Computed values

At the HSE06 level, germanium in an interstitial position in silicon-I (charge +1, spin 1/2, about C3v symmetry, nucleus: Si with 4 Si at 2.34 to 2.49 Å and 1 Ge at 2.46 Å, 2.46 Å from the atom with the most spin, mean of 3 alike) (remark: this charge is never the stable one; probably depends on the cell's size) shows a net spin on the atom (in its Voronoi cell) of 0.039 electrons, a net s spin on the atom (in its PAW sphere) of 0.004 electrons, a net p spin on the atom (in its PAW sphere) of 0.008 electrons and a net d spin on the atom (in its PAW sphere) of 0.003 electrons.